According to transition-state theory on r2SCAN+rVV10, the reaction O-[C3H9Si]* + Ru(EtCp)2 → O-Ru(EtCp)* + [C3H9Si]EtCp (Ru(EtCp)2 = bis(ethylcyclopentadienyl)ruthenium) at a full inhibitor layer of (dimethylamino)trimethylsilane (bound by SiMe3(NMe2) + H* → SiC3H9* + C2H7N; 2.5 per nm²), less one molecule per cell, on OH-terminated α-cristobalite SiO2(101) (single silanols, 4.9 OH/nm²) (1.63 nm² slab cell, gas phase at 10 Pa) (remark: not checked against measurements; a higher saddle may lie on the way; from a constrained structure, not a true saddle; with estimated vibrations) has a log10 of the frequency factor for reaction of the adsorbed molecule in s⁻¹ at 250 °C of 11.1 and a log10 of the forward rate constant from the adsorbed state (s⁻¹) at 250 °C of -23.8. At the harmonic transition-state theory on optB88-vdW//rev-vdW-DF2 level, SiI3* dissociation to SiI2* + I* on Si-terminated IrSi(011) (cell axes ordered b < a < c) (remark: the same calculation in rev-vdW-DF2 missed its lab check on barriers; the saddle has no imaginary mode on a rigid slab) shows a log10 of the forward rate constant in s⁻¹ at 200 °C of 12.3, a log10 of the forward rate constant in s⁻¹ at 300 °C of 12.3, a log10 of the forward rate constant in s⁻¹ at 400 °C of 12.3 and a log₁₀(k_−1/s⁻¹), reverse step, per site with θ = 1 for each reacting adsorbate, T = 300 °C of 6.0. According to PBEsol, polar orthorhombic (Pca21) ZrO2 with Gd on 6.25% of the cation sites and compensating vacancies on 1.56% of the O sites (clamped to the polar phase's (001) plane at -1% biaxial strain, in its own lowest orientation, one quasi-random Zr30Gd2O63 cell) (remark: not checked against measurements) has an energy relative to the polar orthorhombic Pca2_1 film of 0.0 meV per formula unit. According to r2SCAN ΔSCF, a metal with a share of the trapped electrons at interstitial H (charge -1; with two electrons trapped on metals) in amorphous InGaZnO4 (remark: not checked against measurements; a learned potential made the glass; without the cell's charged background, about 0.2 eV higher per unit of positive charge; some sites may ionize in a larger cell; some sites aren't minima in HSE06; most sites include a lasting rearrangement of the glass; most sites are probably less stable than at charge +1) has an In 3d XPS binding-energy shift from the element's average in the defect-free film (mean over 67 In-occupied sites) of -0.46 eV, a minimum In 3d core-level binding-energy shift over 67 In sites (relative to the In mean in the defect-free film) of -1.15 eV, an In 3d core-level shift (CLS) from the mean In 3d BE of the defect-free film, maximum across the 67 sites that are In of 0.35 eV, a mean In 3d core-level binding-energy shift over the 3 sites bonded to 2 O (relative to the In mean in the defect-free film) of -0.43 eV, a mean In 3d core-level binding-energy shift over the 18 sites bonded to 3 O (relative to the In mean in the defect-free film) of -0.34 eV and a mean In 3d core-level binding-energy shift over the 32 sites bonded to 4 O (relative to the In mean in the defect-free film) of -0.52 eV. According to RPBE, Mo5 on θ-TaN(0001) terminated by a full NH layer in place of the next N (before reaction with the surface) (remark: the same calculation in r2SCAN+rVV10 missed its lab check; a much lower form may have been missed; rests on an intact structure that is metastable against reacting with the surface; an idealized termination) has an energy of the heaped or upright form less the flat-lying form of -3.51 eV. At the TASK level, Al (remark: not checked against measurements) shows a ρ₀λ figure of merit in the constant-mean-free-path approximation of 6.06 ×10⁻¹⁶ Ω m². At the transition-state theory on optB88-vdW//r2SCAN+rVV10 level, the reaction [C2H3O2]* + Ru(dmbd)(CO)3 → [C2H3O2]Ru(dmbd)(CO)2* + CO (Ru(dmbd)(CO)3 = tricarbonyl(2,3-dimethylbutadiene)ruthenium) at a full inhibitor layer of acetic acid (bound by AcOH → C2H3O2* + ½ H2; 6.7 per nm²) on clean (111) facet of Cu (1.48 nm² slab cell, gas phase at 10 Pa) (remark: not checked against measurements; an unconfirmed saddle; with estimated vibrations) shows an Arrhenius activation energy of the reaction from the adsorbed state at 250 °C of 1.85 eV, a log10 of the forward rate constant from the adsorbed state (s⁻¹) at 250 °C of -6.8, a log10 kr (reverse reaction, kr in s⁻¹) at 250 °C of 8.8 and a log10 of the reactive sticking coefficient at 250 °C of -20.9. At the r2SCAN+rVV10 level, a pseudomorphic Cu film on the bare Ti-terminated TiN(111) surface shows an ε∥ vs. own fcc (111) (+ tensile, − compressive) of 18.6 %. According to RPBE on r2SCAN+rVV10 geometries, a shorted capacitor of polar (Pca21) ZrO2 (001) between Ag(111) electrodes (8 cation planes thick, fcc Ag strained to fit the film, abrupt single-domain model, polarization counted from cubic fluorite) (remark: the same calculation in HSE06 missed its lab check; the electrode is strained by up to 5.3%) has a Φn (P pointing away from the interface) of 1.82 eV, an EC − EF at the interface that the polarisation points towards of 1.68 eV, a p-type SBH (polarization away from the interface) of 2.19 eV and a hole barrier Φh at the interface with positive bound polarization charge of 2.33 eV. According to r2SCAN+rVV10, tetragonal ZrO2:Y,Ta (P42/nmc, 6.25% Y and 6.25% Ta relative to all cations) (lattice-matched to the polar phase's (001) plane under 0% biaxial strain, own minimum-energy orientation, cation disorder from a single Zr28Y2Ta2O64 SQS) has a mean Z* of Y of 4.02 e, a mean Z* of Zr of 5.43 e, a mean Z* of Ta of 6.22 e and a mean Z* of O of -2.70 e. According to rev-vdW-DF2//r2SCAN+rVV10, a neutral C atom on Si's site in H/Si(111) (1.15 nm² surface cell) (remark: r2SCAN+rVV10 missed its lab check) has a segregation energy from the eighth atomic layer to the top atomic layer (negative if favourable) of -0.83 eV, a segregation energy from the eighth atomic layer to the second atomic layer (negative if favourable) of -0.60 eV, a segregation energy from the eighth atomic layer to the third atomic layer (negative if favourable) of -0.26 eV and a segregation energy from the eighth atomic layer to the fourth atomic layer (negative if favourable) of -0.07 eV. At the r2SCAN-D4/SMD//B3LYP-D4 level, the aqueous cleavage of the Si-O bond of Si(OH)3-OGe(OH)3 (a cluster model of SiGe's oxide) by acid hydrolysis with H3O⁺ (3 further explicit waters, etchant at 1 mol/L, associative path) (remark: this method missed its lab check; probably too high, as the hydronium must stay beside the bond) shows a free energy of the pre-reaction complex with respect to the isolated reactants at 25 °C of 15.3 kJ mol⁻¹, a G(TS1) − G(separated reactants) for Si–O bond formation with H transfer at 25 °C of 72.6 kJ mol⁻¹, a ΔG for forming the first intermediate, an adduct, from the separate reactants at 25 °C of 72.9 kJ mol⁻¹, a Gibbs free energy of the second intermediate (adduct) relative to the separated reactants at 25 °C of 79.5 kJ mol⁻¹ and a free energy of the product complex with respect to the isolated reactants at 25 °C of 31.4 kJ mol⁻¹. According to LC-ωPBE-D3(BJ)/SMD//B3LYP-D4, H3O⁺-assisted cleavage of the Ti–O bond by HF in water for the Ti(OH)3-OTi(OH)3 cluster model of TiO2 (3 more waters included explicitly, 1 mol dm⁻³ etchant with its components already associated, metal first takes up the new ligand) (remark: this method missed its lab check; includes the metal's uptake of water; the metal may hold too few waters; forms with a further bridge, which can be much lower, were left out) has a free energy of the product complex with respect to the isolated reactants at 25 °C of -32.3 kJ mol⁻¹. At the harmonic transition-state theory on optB88-vdW//rev-vdW-DF2 level, the elementary step *OH → *H + *O on the Si-terminated tetragonal WSi2(112) surface (remark: the same calculation in rev-vdW-DF2 missed its lab check on barriers; the surface itself rearranges) shows a log10 of the forward rate constant in s⁻¹ at 200 °C of -1.2, a log10 of the forward rate constant in s⁻¹ at 300 °C of 1.2, a log10 of the forward rate constant in s⁻¹ at 400 °C of 2.8 and a log₁₀(k_−1/s⁻¹), reverse step, per site with θ = 1 for each reacting adsorbate, T = 300 °C of -0.7. According to PBEsol on r2SCAN geometries, Ni dissolved in W (Im-3m) (remark: the same calculation in r2SCAN missed its lab check on differences between solutes) has an equilibrium vacancy-mechanism diffusion activation energy Q, measured from its lowest-energy site of 4.78 eV. According to ωB97X-D3(BJ), the transition state of the gas-phase reaction Si(CH3)2(N(CH3)2)2 + B(OH)(OSiH3)2 → Si(CH3)2(N(CH3)2)(OB(OSiH3)2) + HN(CH3)2 (singlet path; second reactant: a molecular model of boron's hydroxyl; surface modeled: silica) has a breaking Si–N bond length of 1.90 Å, an order of the breaking silicon-nitrogen bond from Mayer analysis of 0.72, a breaking H–O bond length of 1.88 Å, an order of the breaking hydrogen-oxygen bond from Mayer analysis of 0.03, a length of the forming Si–O bond of 2.54 Å and a Mayer bond order of the forming Si-O bond of 0.16.